First-principles data

Calculations on a complex of a carbon substitutional on oxygen and a fluorine substitutional on oxygen in bixbyite indium(III) oxide in Ia$\bar{3}$, No. 206 (charge +1, C1 symmetry) with PBEsol at r2SCAN's lattice yield a bond length C-O (at the defect) of 1.498 Å and a mean distance from F to 2 In neighbours (for the defect's F) of 2.208 Å.
With PBE0-D3(BJ) on r2SCAN+rVV10 geometries, we obtain for the reaction Si-O + H2S → Si-SH + H-O of one molecule with one Si-O bond in organosilica glass (SiCOH) with Si:CH3 = 3:1 (model composition Si$_{30}$C$_{10}$O$_{55}$H$_{30}$) (at one 1.63 Å bond picked for a low product, with the attacked Si bonded to 3 O and 1 C, and the leaving O to 2 Si at an angle of 151° to the bond) (remark: not checked against measurements; the glass is a bond-switching model) an energy of the molecule beside the bond before it reacts (relative to the free gas and the empty glass) of 0.03 eV.
Calculations on a Ga atom (bonded to 4 O; 3.98 Å from the defect) at an O vacancy (charge 0; the missing O was bonded to 3 Ga; nearest metals Ga at 1.6 Å, Ga at 2.5 Å, Zn at 2.6 Å, Ga at 2.6 Å and Ga at 3.3 Å) in amorphous InGaZnO_x (In/Ga/Zn molar ratio 1/3/2) with DFT-r2SCAN (remark: not checked against measurements; a learned potential made the glass; with the core hole its sign may differ) yield an initial-state Ga 1s binding-energy shift (relative to its element's mean in the defect-free film) of -0.12 eV and an initial-state Ga 1s binding-energy shift (relative to the same atom without the defect) of -0.17 eV.
Calculations on an O atom (bonded to 2 In and 2 Zn; 3.69 Å from the defect) at interstitial H (charge +1; as a hydroxyl; nearest metals Zn at 2.4 Å, In at 2.5 Å, Zn at 2.5 Å, Ga at 2.6 Å and Zn at 2.7 Å) in amorphous InGaZnO_x (In/Ga/Zn molar ratio 3/2/1) with LAK on r2SCAN geometries (remark: such values missed their lab check; a learned potential made the glass) yield a quadrupole coupling C_Q of ¹⁷O of 2.04 MHz.
Calculations on an O atom (bonded to 3 In and 1 Zn; 2.91 Å from the defect) at an O vacancy holding one H (charge +1; as H on metal; the missing O was bonded to 3 In and 1 Ga; nearest metals Ga at 1.9 Å, In at 2.2 Å, In at 2.3 Å, In at 2.7 Å and Zn at 3.0 Å) in amorphous InGaZnO_x (In/Ga/Zn molar ratio 3/1/2) with DFT-r2SCAN (remark: not checked against measurements; a learned potential made the glass; without the cell's charged background, about 0.2 eV higher per unit of positive charge; with the core hole its sign may differ) yield an initial-state O 1s binding-energy shift (relative to its element's mean in the defect-free film) of 0.13 eV and an initial-state O 1s binding-energy shift (relative to the same atom without the defect) of 0.14 eV.
With DFT-r2SCAN, we obtain for an iridium substitutional on tin in ordered inverse spinel zinc orthostannate in P4$_1$22, No. 91 (remark: the spin is unsure) a unpaired electrons (charge +2) of 3, a unpaired electrons (charge +1) of 2, a unpaired electrons (charge 0) of 1, a unpaired electrons (charge -1) of 0.0, a local moment on the Ir atom (charge +2, in its PAW sphere) of 1.43 μB and a local moment on the Ir atom (charge +1, in its PAW sphere) of 1.14 μB.
With TASK, we obtain for a vacancy on the Si site near the interface of HfO$_2$/SiO$_2$ on Si$_{0.75}$Ge$_{0.25}$(001) pseudomorphic to Si (3.1 Å into the Si0.75Ge0.25 from interface 1, the upper (001) face of Si0.75Ge0.25 against SiO2) (remark: one site in one model; a metastable level in HSE06; the defect moves or rebonds away from this site; a nearby site is lower; a lower state of another sort isn't counted; the same calculation in HSE06 missed its lab check) a transition level above valence band of Si0.75Ge0.25 (-1/-2) of 0.17 eV.
Calculations on an intermediate of the gas-phase ligand exchange TaBr$_5$ + Al(N(CH$_3$)$_2$)3 → Ta(N(CH$_3$)$_2$)Br$_4$ + Al(N(CH$_3$)$_2$)2Br (singlet, with both the old and the new bonds) with ωB97M-V//ωB97X-D3(BJ) (remark: not checked against measurements) yield an enthalpy at 298 K relative to the separated reactants of -145.0 kJ/mol.